r2SCAN molecular dynamics gives the recoil ejection of OH from the surface of α-cristobalite SiO2(101) with 2.4 OSiMe3 and 2.4 OH per nm² (kick along the outward normal to the group OH as a whole, which has 1 O-Si bond to the surface and whose O lies 4.38 Å below the highest atom, 1.63 nm² cell at 0 K, one trajectory after a recoil of 7.402 eV) an OH restoring force (t = 6.15 fs) of 4.67 eV/Å, an OH restoring force (t = 13.6 fs) of 3.70 eV/Å, an OH restoring force (t = 22.52 fs) of 2.03 eV/Å, an OH restoring force (t = 34.52 fs) of 1.01 eV/Å, an OH restoring force (t = 49.52 fs) of 0.65 eV/Å and an OH restoring force (t = 67.52 fs) of 0.30 eV/Å.